Calculated properties

Crystal & Symmetry & System & Theory & Formation energy [eV] \\
\hline
TaSTe & I$\bar{4}$m2, tetragonal & neutral $\mathrm{V_{S}}$, 24-atom host supercell, chemical potentials taken from the elemental phases & SevenNet-0 (machine-learned potential) & 2.8 \\